Calculated properties

According to DFT (PBEsol), the step (edge ∥ [010]) on the (100) surface (Al termination) of nickel monoaluminide (Pm-3m, no. 221) (vicinal (301), terrace width = 8.6 Å, step height = 1 layer, unreconstructed, minimum-energy edge termination (PBEsol, midpoint μ), CN_min = 8 (Al), Al deficit vs bulk + terraces = 0.5 atoms/period) (remark: the same calculation in r2SCAN+rVV10 missed its lab check; not converged with the slab's thickness or the k-mesh) has a formation energy per step period at the center of the chemical potential range bounded by the pure elements of 43 meV, a step energy per unit length at chemical potentials midway between the pure-element limits of 14.9 meV/Å, a step energy per repeat unit under Ni-rich conditions (Δμ_Ni = 0 relative to elemental Ni) of -297 meV and a step energy per repeat unit under Al-rich conditions (Δμ_Al = 0 relative to elemental Al) of 382 meV. At the transition-state theory on rev-vdW-DF2//r2SCAN+rVV10 level, the reaction O-H* + AlMe3 → O-AlMe2* + CH4 (AlMe3 = trimethylaluminium) at a full inhibitor layer of acetic acid (bound by AcOH + OH* → C2H3O2* + H2O; 3.4 per nm²), less one molecule per cell, on amorphous SiO2 surface bearing 4.1 OH groups per nm² (1.45 nm² supercell, gas pressure 10 Pa) (remark: not checked against measurements; one patch of a glass that a learned potential made; the slab has a lower form; with estimated vibrations) shows a log10 of net reaction events per site per second at 150 °C, disregarding competing reactions of 2.9, a log10 of net reaction events per site per second at 250 °C, disregarding competing reactions of 2.1 and a log10 of net reaction events per site per second at 350 °C, disregarding competing reactions of 1.6. At the r2SCAN+rVV10 level, the ferroelectric orthorhombic phase of HfO2 with 50% Zr on cation sites, the dopants filling neighbouring cation layers perpendicular to [010] one after another (stress-free Hf16Zr16O64 supercell, lowest-barrier unconstrained polarization reversal pathway found in 32 f.u.) shows a transition-state volume per cation of 33.20 Å3 and a calculated band-gap energy (at the transition state) of 4.62 eV. At the HSE06 on r2SCAN geometries level, an O atom (bonded to 1 Ga and 2 Zn; 3.89 Å from the defect) at an O vacancy holding two H (charge +2; as one H on metal and a hydroxyl; the missing O was bonded to 2 In and 1 Ga; nearest metals Ga at 1.9 Å, In at 2.0 Å, In at 2.3 Å, Ga at 3.3 Å and Zn at 3.6 Å) in InGaZnO4 quenched into the amorphous state at 3 K ps⁻¹ (remark: such values missed their lab check; a learned potential made the glass) shows a C_Q(¹⁷O) of 5.94 MHz. According to rev-vdW-DF2//r2SCAN+rVV10, the reaction Si2H6(g) → Si2H5* + H* (dissociative adsorption; Si2H5 goes to the Sn atom and H to the Ge atom) at neighbouring atoms of two dimers in one row (bare Ge and bare Sn) on clean Ge(001) 2×1 (periodic surface cell, 2.56 nm²) (remark: r2SCAN+rVV10 missed its lab check on barriers) has an activation barrier from the adsorbed state of 0.73 eV, a saddle-point energy relative to the separated reactants of 0.30 eV, a reverse barrier of 1.06 eV and an energetic span δE, max(E_j − E_i) with state j after state i of 0.73 eV. At the r2SCAN+rVV10 level, the etch step (*Si)(*SiH)2SiH + H2O(g) → (*SiH)2SiH(OH) + *SiH (H2O breaking the Si-Si back bond) on Si(110), with one H on each top Si atom (1.25 nm² cell) shows a Si-O distance at the transition state (a bond that the reaction forms) of 1.86 Å, a Si-H distance at the transition state (a bond that the reaction forms) of 2.22 Å, a scissile O–H bond length in the transition structure of 1.01 Å and a TS bond distance of the Si–Si bond cleaved in the reaction of 3.12 Å. At the harmonic transition-state theory on rev-vdW-DF2 level, PF* + * → F* + P* on Ir(111), with * a surface site (remark: this method missed its lab check on barriers) shows a log10(k_f/s⁻¹) at 200 °C of 2.6, a log10(k_f/s⁻¹) at 300 °C of 4.4, a log10(k_f/s⁻¹) at 400 °C of 5.7 and a log10(k_rev/s⁻¹) at 300 °C, per site at unit coverages of 9.1. According to r2SCAN+rVV10//rev-vdW-DF2, the Pt(CH3)2 + O → Pt(CH2)(CH3) + OH reaction with all species adsorbed on Pt(111) (remark: the same calculation in rev-vdW-DF2 missed its lab check) has an activation barrier with respect to the separately adsorbed reactants of 1.19 eV.